Simulation summary

Rb2CdP2O7 (space group P21/c)
functional: r2SCAN
Rb-projected ⟨ω_ph⟩: 79 cm-1
Cd-projected ⟨ω_ph⟩: 127 cm-1
P-projected ⟨ω_ph⟩: 629 cm-1
O-projected ⟨ω_ph⟩: 492 cm-1